| Compound | Space group | System | Functional | Remark | Result |
|---|---|---|---|---|---|
| Sn2CuNiPd4 | Pmmm | +3% shear strain between [010] and [001] | DFT (r2SCAN) | without LO-TO splitting | highest optical phonon frequency at Γ 219 cm-1 |
| ZrIn2Cl6 | P-3m1 | on the lattice of In2TiCl6 | hybrid DFT (HSE06) | - | calculated energy gap 3.4 eV |